First-principles data

Q: What does r2SCAN+rVV10 give for SiH3(NEt2) adsorbed on a free monolayer of MoS2 (intact molecule, surface coverage 0.72 nm^-2)?
A: The shortest adsorbate-surface H(ads)···S(surf) contact (non-bonded) is 2.88 Å, the largest Δd(Si-N) on adsorption is 0.013 Å and the largest Δd(Si-H) on adsorption is -0.012 Å.